Calculated properties

compound, symmetry, functional, remark, compression modulus [GPa]
In2Al3As4Sb, R3m, GGA-PBEsol, -, 61
Al7NP6, I-4m2, GGA-PBEsol, -, 95
GaBrI2, Cm, PET-OMAD-S+D3(BJ) (machine-learned potential), -, 14
Cs2SnBrI3, Immm, LDA, -, 17
Cs2MoBr5, P4/mmm, HISS, not the ground state, 11
Rb2YSbTe4, P2/m, PET-OMat-S (machine-learned potential), -, 25
SrNiSi, P4/nmm, MACE-MPA-0 (machine-learned potential), -, 41
BaPdZn2, R-3m, HSE12s+SOC, -, 46